Computed values

At the HSE06 level, N on O's site next to Y on Zr's site in HfZrO4 (Pc) (polar orthorhombic phase, Hf and Zr in alternate (001) planes, charge +3, spin 1/2, on the O site with 1 Hf and 2 Zr at a mean 2.11 Å, about C1 symmetry, nucleus: O with 2 Hf at 2.06 to 2.36 Å and 2 Zr at 2.16 to 2.22 Å, 3.5 Å from the atom with the most spin) (remark: the sign means little, as η is near 1) shows an eQV_zz/h at the ¹⁷O nucleus of 0.99 MHz and a η_EFG of 0.90. At the r2SCAN on HSE06 geometries level, the (Zr_Al + Si_Al) complex in alpha-Al2O3 (charge +1, spin 1/2, about C1 symmetry, nucleus: O with 3 Al at 1.84 to 1.93 Å and 1 Zr at 2.09 Å, 2.09 Å from the atom with the most spin) (remark: this charge is never the stable one) shows an eQV_zz/h at the ¹⁷O nucleus of -2.60 MHz and an integrated spin magnetization in the atom's Voronoi volume of 0.055 electrons. At the r2SCAN on HSE06 geometries level, the (Ti_Hf + Ba_Hf) complex in monoclinic HfO2 (P2_1/c, #14) (charge -3, spin 1/2, about C1 symmetry, nucleus: O with 3 Hf at 2.13 to 2.23 Å and 1 Ti at 2.24 Å, 2.24 Å from the atom with the most spin) shows an eQV_zz/h at the ¹⁷O nucleus of -0.39 MHz and an integrated spin magnetization in the atom's Voronoi volume of 0.018 electrons.